Calculated properties

We ran LDA on PtAuB2 (space group F222) (remark: doubtful: it includes the strain energy of another functional's geometry) and found that its enthalpy of mixing ΔH_mix from the I4/mmm end members PtB and AuB is 69.95 meV per atom.